{"formula": "NiTa", "sg": "Pm-3m", "xc": "r2SCAN", "density [g/cm³]": 13.91, "energy above competing phases [meV/atom]": 240, "cohesive energy [eV/atom]": 6.35, "states at Fermi level [per eV per atom]": 0.85}
{"formula": "SnLi4S4", "sg": "I41", "xc": "TASK", "calculated excess of the least direct gap over the band gap in TASK [eV]": 0.00}
{"formula": "CoPtO3", "sg": "R-3", "xc": "r²SCAN+U", "density [g/cm³]": 9.28, "energy above competing phases [meV/atom]": 55}
{"formula": "Tl3NbLu4", "sg": "I4/mcm", "xc": "r2SCAN", "calculated band gap [eV]": 0.00}
{"formula": "Sn2ZnCaSr2", "sg": "Pmc21", "xc": "HSE06", "net moment [μB/atom]": 0.00}
{"formula": "Li2HPO4·2H2O", "sg": "P1", "xc": "r²SCAN+rVV10", "net moment [μB/atom]": 0.00}
{"formula": "PaThCs2F11", "sg": "Cm", "case": "non-spin-polarized", "xc": "r2SCAN", "volume [Å³/atom]": 21.1}
{"formula": "InAl(BO3)2", "sg": "R-3", "xc": "r2SCAN", "volume [Å³/atom]": 9.1}